compound & symmetry & system & functional & remark & result \\
\hline
α-quartz SiO$_{2}$ & P3$_{2}$21 & $\mathrm{S_{O}}$-$\mathrm{H_{i}}$, charge +1, C1 symmetry, local vibrational mode: the highest of 2, mainly a stretch of S-H & PBEsol at r2SCAN's lattice & rough, as the stretch pulls hard on its neighbours & vibrational frequency in the harmonic approximation 2168 cm⁻¹ \\
diamond cubic Si & Fd-3m & Be on Si's site, charge -1, C3v but nearly Td symmetry, local vibrational mode: the highest of 2, mainly a stretch of Si-Be, degenerate & RPBE at r2SCAN's lattice & - & ω$_{harm}$ (64-site cell) 586 cm⁻¹ \\
β-Si$_{3}$N$_{4}$ & - & $\mathrm{C_{Si}}$, charge -2, C1 symmetry, local vibrational mode: the 2nd highest of 2 found about its light atoms, in a phonon gap & RPBE at r2SCAN's lattice & its lab check passed, but had no case like this; the defect has a further local mode, which wasn't calculated; may lie within the host's longitudinal optical band & vibrational frequency in the harmonic approximation 759 cm⁻¹ \\
monoclinic HfO$_{2}$ & - & $\mathrm{Si_{Hf}}$-$\mathrm{Li_{i}}$, charge -1, C1 symmetry, local vibrational mode: the only one, mainly a stretch of O-Si & PBEsol at r2SCAN's lattice & its lab check passed, but had no case like this; may lie within the host's longitudinal optical band & vibrational frequency in the harmonic approximation 808 cm⁻¹ \\